With GGA-PBEsol, we obtain for Mg₂HfGeSe₆ [R3] (remark: without LO-TO splitting) an ω_max(Γ) of 243 cm^-1.
With r²SCAN+rVV10, we obtain for iron orthovanadate [F222] a ΔEf of -2.10 eV per atom. Measurements on FeVO4 (P-1) find a formation enthalpy of -277.72 kcal/mol (298 K).
With r²SCAN, we obtain for Cr₃WSb₈ [P422] (-2.4% biaxial strain parallel to (110)) a lattice constant a of 6.596 Å, a c-axis length of 5.835 Å, a density of 8.600 g/cc, a mean nearest-neighbour (NN) spacing of 2.848 Å, a shortest bond length from Cr to its first coordination sphere of 2.854 Å and a maximum first-shell Cr–neighbour separation r_max of 2.974 Å.
With GGA-PBEsol, we obtain for gallium(II) oxide [Imm2] (-1% [010] uniaxial strain) an atomic volume of 15.2 Å³ per atom.
With r²SCAN, we obtain for HfPd2In [Fm-3m] an atomic volume of 17.5 Å³ per atom.
Calculations on Ag₃As₁₁ [Cm] (+1% biaxial strain parallel to (001)) with r²SCAN yield a strain energy of 1.092 meV atom⁻¹.
With r²SCAN+D3(BJ), we obtain for CsAg₃Se₂ [P3̄m1] (remark: doubtful: it includes the strain energy of another functional's geometry) a ΔEf of -0.46 eV per atom.
Calculations on Sr₂SnPbO₆ [Cm] with HSE yield a mean interatomic distance between tin and its 6 nearest neighbouring atoms of 2.094 Å and a mean interatomic distance between lead and its 6 nearest neighbouring atoms of 2.203 Å.
With DD-r²SCANH, we obtain for BaCd₂F₆ [Immm] a calculated min. direct gap of 8.658 eV.
With r²SCAN, we obtain for wurtz-stannite Cu₂CdSiS₄ (at 10 gigapascals) a maximum first-shell Cd–neighbour separation r_max of 2.477 Å and a volumetric strain of -9.393 %.
Calculations on CoPdNi₂ [R3m] with r²SCAN (remark: without LO-TO splitting) yield an ω_max(Γ) of 296 cm^-1.
With r²SCAN, we obtain for Pb₃Si [Pmma] an atomic volume of 35.8 Å³ per atom.
With GGA-PBEsol, we obtain for Al₅C₃N [P6₃mc] a lowest Γ-point phonon frequency excluding acoustic modes (imaginary reported as negative) of 80.41 cm^-1, a mean electronic dielectric constant ε∞ of 7.266 and a long-wavelength index of refraction (isotropic average) of 2.696.
With GGA-PBEsol, we obtain for LaAgZnAs₂ [P3m1] (remark: without LO-TO splitting) an ω_max(Γ) of 193 cm^-1.
With HSE, we obtain for cassiterite (tin(IV) oxide) (-1.2% biaxial strain parallel to (100)) a lowest Γ-point phonon frequency excluding acoustic modes (imaginary reported as negative) of 124.6 cm^-1.
Calculations on TaRu₃ [I4/mmm] with GGA-PBEsol yield a density of states N(E) averaged over approximately EF ± 0.2 eV of 1.022 states/eV per atom, an average band velocity magnitude at EF of 4.538 10⁵ m/s, a Drude plasma energy ħω_p averaged over directions of 6.918 eV, a Drude plasma frequency for light polarized in the basal plane of 6.891 eV, a Drude plasma energy ħω_p along the c axis of 6.972 eV and a directionally averaged resistivity–mean free path product of 5.764 10⁻¹⁶ Ω m².
Calculations on cadmium monoxide [I4/m] with HSE yield a calculated bandgap of 1.59 eV. Experimentally, CdO (Fm-3m) has an optical gap of 2.5 eV.
With PBE0, we obtain for Y₂ScInN₄ [Cmmm] (-2.4% biaxial strain parallel to (001)) a calculated min. direct gap of 2.515 eV.
Calculations on ZrAgAl [P6̄m2] (+1.5% [0001] uniaxial strain) with GGA-PBEsol yield an atomic volume of 18.3 Å³ per atom.
With PET-MAD-S 1.6 (machine-learned potential), we obtain for BaWSe4 [I41/amd] an atomic volume of 36.5 Å³ per atom.
Calculations on Ta₃TeS [Cmcm] with LDA yield a density of states N(E) averaged over approximately EF ± 0.4 eV of 0.600 states/eV per atom.
With PET-OMAD-S (machine-learned potential), we obtain for Ca2Rh3As [R-3m] a ΔEf of -0.67 eV per atom.
With HSE12, we obtain for Sc₃Ir₂Cu [Cmmm] a calculated bandgap of 0.00 eV.
Calculations on CdHgSe2 [P3m1] (3 + 3 superlattice) with r²SCAN (remark: doubtful) yield a κl,avg (300 K) of 0.835 W/m-K, a lattice thermal conductivity κL along c at 300 K of 0.536 W/m-K and a κl,avg (300 K, no isotope scattering) of 0.840 W/m-K.